DFT results

* CrSbS3 (space group Pnma), 121Sb Mössbauer spectrum: r2SCAN+rVV10 antimony isomer shift referenced to InSb -5.72 mm/s, Sb Mössbauer quadrupole coupling constant e²qQ 8.97 mm/s, principal component of the electric field gradient at the antimony site -20.5 ×10²¹ V/m², EFG asymmetry parameter η at the Sb site 0.13
* C9H13NO4 (space group Cc): r2SCAN + spin-orbit coupling spin splitting of the valence band 0.00 meV, conduction-band spin splitting Δ_c 0.00 meV
* CdAl4As4Se (space group R3m): GW (G0W0 from r2SCAN) calculated smallest direct band-gap energy E_g,dir 2.62 eV, VBM quasiparticle weight Z 0.78, Z_CBM 0.80, calculated band gap including spin-orbit coupling 2.53 eV, calculated direct band gap with SOC 2.53 eV
* ZrMnFe (space group Amm2): r2SCAN compression modulus 107 GPa
* Mg2Ir2B (space group Immm): r2SCAN mean Mg Bader volume 5.8 Å3, mean Ir Bader volume 26.2 Å3, mean B Bader volume 8.3 Å3
* Ca2ZnAl2 (space group Immm): r2SCAN number of 3d electrons per zinc atom in filled states 9.9, barycentre of the filled part of the Zn 3d band referenced to the Fermi energy -7.52 eV, number of 3p electrons per aluminum atom in filled states 3.1, barycentre of the filled part of the Al 3p band referenced to the Fermi energy -2.36 eV
* Ca2NiF6 (space group P42/mnm): r2SCAN+U rate of change of the band gap with pressure 11.1 meV/GPa, calculated hydrostatic deformation potential of the gap (dE_g/dlnV) -0.95 eV, calculated slope of the minimum direct gap vs. ln(V/V_0) -1.29 eV, volume dependence of the magnetic moment, ∂ln m/∂ln V -0.02, incompressibility K 85.4 GPa
* Hf8C4N (space group R-3m): r2SCAN plasma frequency ω_p 2.73 eV, root-mean-square Fermi velocity 3.32 ×10⁵ m/s, ρλ 23.9 ×10⁻¹⁶ Ω m², minimum plasma energy ħω_p 1.79 eV, maximum plasma energy ħω_p 3.10 eV, resistivity scaling figure of merit ρλ for the best axis 19.1 ×10⁻¹⁶ Ω m²